First-principles data

With SCAN+rVV10, we obtain for Nb1 Rh1 Ta1 Ti1 (F-43m) a N(E) within ~0.4 eV of E_F of 0.873 states/eV per atom.
Calculations on substitutional Sn on the In site (site 1 of 2) in In3 Ni1 Sc4 (P4/mmm) (substituted fraction x = 1/12) with r2SCAN+rVV10 yield a N(E) within ~0.4 eV of E_F of 0.518 states/eV per atom, a spin polarisation near the Fermi level of 20.27 % and a max. atomic spin moment m_s of 0.494 μB.
With r2SCAN+SOC, we obtain for YZn6Ga2 (P4/mmm) a N(E) within ~0.4 eV of E_F of 0.222 states/eV per atom.
With r2SCAN+SOC, we obtain for a neutral Zr-on-Mg antisite in MgZrPdZn (F-43m) (32-atom cell) (remark: doubtful: the average over energy may be far from the value at the Fermi level itself, and can even change the other way) a N(E) within ~0.4 eV of E_F of 0.454 states/eV per atom.
With r²SCAN, we obtain for Cr1 Fe1 Ta2 (Fm-3m) a N(E) within ~0.4 eV of E_F of 0.431 states/eV per atom.
With BEEF-vdW, we obtain for As1 P1 Sc2 (P6_3/mmc) a N(E) within ~0.4 eV of E_F of 0.171 states/eV per atom.
Calculations on substitutional Mg on the Al site in purple plague (AuAl2) (doped with 6.25% magnesium) with r²SCAN yield a N(E) within ~0.4 eV of E_F of 0.278 states/eV per atom.
With MGGAC, we obtain for Ge2 La1 Mn3 (P6_3/mmc) a N(E) within ~0.4 eV of E_F of 0.786 states/eV per atom, a spin polarisation near the Fermi level of -45.53 % and a max. atomic spin moment m_s of 3.963 μB.
With PBEsol, we obtain for Fe substituting for Co (site 3 of 3) in IrCo7Si8 (R3) (1 in 14) a N(E) within ~0.4 eV of E_F of 0.508 states/eV per atom.
Calculations on Ba2InGa3Ge4 (P-4m2) with LDA yield a N(E) within ~0.4 eV of E_F of 0.380 states/eV per atom.
With r²SCAN, we obtain for B3 Ba4 N6 Sr1 (Im-3m) a N(E) within ~0.4 eV of E_F of 0.468 states/eV per atom.
With LDA, we obtain for Ge2 Pd7 Sn1 (Fmmm) a N(E) within ~0.4 eV of E_F of 0.339 states/eV per atom.
With BEEF-vdW, we obtain for substitutional K on the Ba site in Ba2 Nb5 O9 (P4/mmm) (substituted fraction x = 1/4) a N(E) within ~0.4 eV of E_F of 0.207 states/eV per atom.
With r²SCAN, we obtain for Ag1 Te8 V4 (I-4m2) a N(E) within ~0.4 eV of E_F of 0.485 states/eV per atom, a spin polarisation near the Fermi level of 35.48 % and a max. atomic spin moment m_s of 1.934 μB.
With r2SCAN+D3(BJ), we obtain for substitutional Zn on the In site (site 3 of 5) in Al1 As1 In5 N5 (P1) (substituted fraction x = 1/10) a N(E) within ~0.4 eV of E_F of 0.047 states/eV per atom.
With LDA, we obtain for a neutral N interstitial in Hf4ZrC4N (R3m) (40-atom cell) a N(E) within ~0.4 eV of E_F of 0.156 states/eV per atom.